Computed values

HfSiO4 [I41/amd, No. 141], substitutional vanadium on the Hf site, spin-polarized, total moment 0 μB at charge state +1 and 1 μB at charge state 0 | DD-r2SCAN + one-dimensional multiphonon theory with HSE06 coupling (remark: such values missed their lab check badly, and real capture can be far faster) | direct multiphonon capture cross-section at 300 K (hole capture at charge 0) 3.4e-17 cm²
a free-standing (001) film of 6 cation layers cut from polar orthorhombic (Pca21) ZrO2, polar axis c, 1×2 cell, with 2 × (OH⁻ added on the positive face and H⁺ added on the negative face), doped with 1 Al for Zr and 1 F for O per 53 Å² cell, dopants in the middle layers | PBEsol on r2SCAN+rVV10 geometries (remark: not checked against measurements; includes a rearrangement of a face) | solution energy (taking up corundum and HF and giving off monoclinic ZrO2 and H2O) -0.248 eV per Al
the reaction CH3CH2I* → C2H5* + I* on Ru(0001) precovered with 1.3 dmbd per nm², 1.59 nm² cell, dmbd: 2,3-dimethylbutadiene | optB88-vdW//rev-vdW-DF2 (remark: the same calculation in rev-vdW-DF2 missed its lab check on clean surfaces' barriers; the clean surface's cell may differ in width; further bonds break past the saddle) | energy of the transition state less that on the clean surface, both relative to the gas 0.15 eV
amorphous SiO2 with 4.1 OH/nm², band of the Si-O stretch of OH bonded to Si (the lower in wavenumber of 2 such; one mode per cell) at the reacting site after the step O-H* + Hf(NEtMe)4 → O-Hf(NEtMe)3* + HNEtMe, slab model with a cell area of 1.5 nm² | rev-vdW-DF2 (remark: one small patch, and a learned potential made the glass; the product may have lower forms) | mean length of the stretching bonds 1.639 Å
bare β-Si3N4 (0001) surface, N atom (in C6H18N3Ti; bonded to 2 C and Ti) of reacted Ti(NMe2)4 (split into C6H18N3Ti (on N and Si) and C2H6N (on Si)), adsorption density 0.67 nm⁻² | r2SCAN+rVV10 (remark: the surface is metastable, as it has a lower form; other products may be lower) | bond length N-C 1.45 Å | bond length N-Ti 1.96 Å | height above the adsorbate-free surface's top heavy atom 2.8 Å
the aqueous cleavage of the Ge-Ge bond of Ge(OH)-Ge at a corner of a ten-atom cage cut from germanium and capped with H, as on a (111) face (a cluster model of germanium) by HF2⁻, 3 further explicit waters, etchant at 1 mol/L, associative path | r2SCAN-D4/SMD//B3LYP-D4 (remark: this method missed its lab check; the change with temperature is unreliable; ωB97M-V's barriers for Ge and SiGe are far above those from measured etch rates) | log10 of the Eyring rate per bond in s⁻¹ (80 °C, 1 mol/L of etchant) -6.8
NbC [Fm-3m, No. 225], vacancy-assisted Ni migration, Nb sublattice, paired with V_Nb, rich limits at the elemental references or the onset of spontaneous vacancy formation, other compounds not considered | r²SCAN (remark: this method missed its lab check; a lower path may be missing; diffusion in real samples may be far faster) | activation energy of diffusion with equilibrium vacancies (Nb-rich) 6.67 eV | activation energy of diffusion with equilibrium vacancies (C-rich) 6.61 eV
clean Si(111) 2×2 surface with Si adatoms, reaction Sb2(g) → Sb2* (adsorption of a growth species), 1.54 nm² simulation cell | HSE06-D3(BJ)//r2SCAN+rVV10 (remark: not checked against measurements; a bond of the slab itself opens) | adsorption energy (negative if bound) -4.41 eV